pristine Ru(0001) compared with an amorphous Si<sub>3</sub>N<sub>4</sub> surface carrying 4.3 NH<sub>2</sub> and 4.3 NH groups per nm², initial uptake of tricarbonyl(2,3-dimethylbutadiene)ruthenium after the inhibitor 3-hexyne (100 Pa; a full layer wherever it stays), 10 Pa precursor partial pressure; transition-state theory on r2SCAN+rVV10 (no better than guessing on published processes) (remark: this method missed its lab check on sticking probabilities; first steps on ideal surfaces, not a film's selectivity; one patch of a glass that a learned potential made; the slab has a lower form; this approach missed its lab check on selectivity; uptake on Ru(0001) is rough); log10(R_Ru(0001)/R_Si<sub>3</sub>N<sub>4</sub>) for uptake at 150 °C -7.3; log10(R_Ru(0001)/R_Si<sub>3</sub>N<sub>4</sub>) for uptake at 250 °C -6.4; log10(R_Ru(0001)/R_Si<sub>3</sub>N<sub>4</sub>) for uptake at 350 °C -5.7